DFT results

At the DFT-r2SCAN level, the F-O pair (F off-centre on a vacant Si site and O off-centre on a vacant Ni site) in nickel monosilicide in Pnma (MnP type structure, 96-site supercell, 2.47 Å apart, on lattice sites 2.26 Å apart, sharing no host neighbours, F beside 2 Ni, O beside 3 Si) shows a shortest O-Si distance of 1.79 Å and a displacement of O off the lattice site of 1.08 Å.